Computed values

We ran ωB97X-D3(BJ) on the gas-phase reaction TaBr3F2 + HF → TaBr2F3 + HBr and found that its change in entropy from reactants to products at 298 K and 1 bar is 15.4 J/(mol K) and its zero-point energy difference (products minus reactants) is -4.7 kJ/mol.
We ran transition-state theory with Eckart tunneling on PW6B95-D3(BJ)//ωB97X-D3(BJ) on the gas-phase reaction Zr(CH3O)Cl3 + CH3OH → Zr(CH3O)2Cl2 + HCl (remark: the same calculation in ωB97M-V missed its lab check on rates) and found that its log10 rate constant (cm3 molecule-1 s-1, 100 °C, high-P limit) is -15.8, its log10 rate constant (cm3 molecule-1 s-1, 200 °C, high-P limit) is -15.4, its log10 rate constant (cm3 molecule-1 s-1, 300 °C, high-P limit) is -15.1 and its log10 rate constant (cm3 molecule-1 s-1, 400 °C, high-P limit) is -14.9.
When a C atom (in C2H5; bonded to 3 H and C, and to Ta of the surface) of reacted EtSH (split into C2H5 (on Ta), S (on Ta) and H (on Ta)) on bare θ-TaN(0001), ending in Ta (θ = 1.12 nm⁻²) is calculated with r²SCAN ΔSCF on r²SCAN+rVV10 geometries (remark: its lab check passed, but had no case like this; the surface is metastable, as it has a lower form; other products may be lower), the C 1s core-level binding energy (CLBE, Fermi-level reference, aligned to one measured peak) is 284.78 eV.
When an O atom (bonded to 3 In; to 4 In without the defect; 3.31 Å from the defect) at interstitial H (charge -1; as a hydroxyl; nearest metals Zn at 2.4 Å, In at 2.6 Å, In at 2.9 Å, In at 3.0 Å and In at 3.0 Å) in In-Zn-O in the amorphous phase (In:Zn at. ratio 5:1) is calculated with LAK on r²SCAN geometries (remark: such values missed their lab check; a learned potential made the glass; the structure isn't a minimum in HSE06; it may ionize in a larger cell; metals trap two of the electrons, and in HSE06 such forms are almost never as stable as charge +1; includes a lasting rearrangement of the glass), the ¹⁷O quadrupole coupling constant (C_Q) is 3.50 MHz.
When C on As's site next to Se on As's site in zinc-blende GaAs [F-43m] (charge 0, Cs symmetry) is calculated with PBEsol at r²SCAN's lattice, the mean bond length d_C–Ga from the defect C to its 4 nearest Ga atoms (64-atom host supercell, 1×1×1 k-mesh) is 2.043 Å.
We ran PBEsol on HSE06 geometries on Hf on Al's site in wurtzite AlN [P63mc] (charge -1, spin 1, about Cs symmetry, nucleus: Al with 4 N at 1.87 to 1.90 Å, 3.07 Å from the atom with the most spin) (remark: the ground state is unsure; the isotropic part lacks core polarization) and found that its isotropic ²⁷Al HFCC is 20.0 MHz and its b(²⁷Al) = (A∥ − A_iso)/2 is -0.25 MHz.
When the band of the Si-O stretch of O bonded to Mo and Si (mixed with the symmetric Mo-O stretch of O bonded to Mo and Si; the higher in wavenumber of 2 such; one mode per cell) at the reacting site after the step O-H* + O-MoO2Cl* → (O)2MoO2* + HCl (earlier: MoO2Cl2 binds at O-H and loses Cl as HCl) on OH/H-terminated Si(100)-(2×1) (one of each per dimer, all OH on the same side of the dimer row) (1.2 nm² per periodic cell) is calculated with rev-vdW-DF2 (remark: the product may have lower forms), the mean bond distance of the stretching bonds is 1.704 Å.
We ran RPBE//rev-vdW-DF2 on the SiH2Cl adsorbate on the Si termination of Mo3Si(110) with an existing CO adlayer (3.0 CO nm⁻²) (slab cell with a surface area of 1.35 nm²) (remark: the same calculation in rev-vdW-DF2 missed its lab check on clean surfaces) and found that its formation energy w.r.t. SiH4(g) + HCl(g) + H2(g) is -1.26 eV and its ΔΔE_ads vs. clean surface (positive = weaker binding) is 0.09 eV.